* trigonal TlHgCsCl6 in No. 149, +1% [11-20] uniaxial strain: r2SCAN energy relative to the unstrained cell 0.079 meV/atom, uniaxial stress, positive in tension 0.083 GPa
* rhombohedral ordered Cd0.375Zn0.625Se0.5Te0.5 in No. 160, -0.75% [0001] uniaxial strain: Stillinger-Weber (force field) energy relative to the unstrained cell 0.366 meV/atom, uniaxial stress, positive in tension -0.565 GPa
* tetragonal CdAg2GeTe4 in No. 121, -4.5% [100] uniaxial strain: PBEsol energy relative to the unstrained cell 4.662 meV/atom, uniaxial stress, positive in tension -1.013 GPa
* cubic Co3CrS4 in No. 215, (001) biaxial strain, ε_∥ = +2%, ε_⊥ = 0: r2SCAN energy relative to the unstrained cell 6.441 meV/atom, mean in-plane stress, positive in tension 3.299 GPa
* rhombohedral Al3In4Sb2As5 in No. 160, biaxially strained by -2.4% in the (10-10) plane: r2SCAN energy relative to the unstrained cell 11.67 meV/atom, mean in-plane stress, positive in tension -2.877 GPa
* CuAuSn in I4/mmm, +2% biaxial strain in the (001) plane: SevenNet-l3i5 (machine-learned potential) energy relative to the unstrained cell 3.876 meV/atom, mean in-plane stress, positive in tension 1.594 GPa
* tetragonal HfBa2GeO6 in No. 123, +2% [100] uniaxial strain: PBEsol energy relative to the unstrained cell 4.115 meV/atom, uniaxial stress, positive in tension 4.879 GPa
* tetragonal Ga2Fe6N in No. 123, biaxially strained by +1.6% in the (001) plane: r2SCAN (remark: doubtful) energy relative to the unstrained cell 4.443 meV/atom, mean in-plane stress, positive in tension 3.238 GPa
* rhombohedral KClF6 in No. 166, (11-20) biaxial strain, ε_∥ = +1.6%, ε_⊥ = 0: r2SCAN energy relative to the unstrained cell -0.067 meV/atom, mean in-plane stress, positive in tension 0.661 GPa
* tetragonal TiZn2O4, biaxially strained by -1.5% in the (001) plane: r2SCAN energy relative to the unstrained cell 3.120 meV/atom, mean in-plane stress, positive in tension -3.098 GPa
* hexagonal TaN in No. 189, +1% [1-100] uniaxial strain: MACE-MPA-0 (machine-learned potential) energy relative to the unstrained cell 0.826 meV/atom, uniaxial stress, positive in tension 2.424 GPa
* WZ GaAs, biaxially strained by -3% in the (11-20) plane: bond-order (force field) energy relative to the unstrained cell 18.99 meV/atom, mean in-plane stress, positive in tension -4.529 GPa
* monoclinic La2Ba2O5 in No. 14, (001) biaxial strain, ε_∥ = +1.5%, ε_⊥ = 0: PBEsol energy relative to the unstrained cell 4.054 meV/atom, mean in-plane stress, positive in tension 2.616 GPa
* monoclinic NbBiO4 in No. 15, (010) biaxial strain, ε_∥ = +1.5%, ε_⊥ = 0: SevenNet-l3i5 (machine-learned potential) energy relative to the unstrained cell 5.423 meV/atom, mean in-plane stress, positive in tension 4.052 GPa
* trirutile Ta2MgO6, [110] axis strained by +3%, remaining dimensions unchanged: PET-OMat-S (machine-learned potential) energy relative to the unstrained cell 11.40 meV/atom, uniaxial stress, positive in tension 9.965 GPa
* tetragonal ordered V3Al0.5Ga0.5 in No. 115, (001) biaxial strain, ε_∥ = -1.5%, ε_⊥ = 0: PBEsol (remark: doubtful) energy relative to the unstrained cell 7.512 meV/atom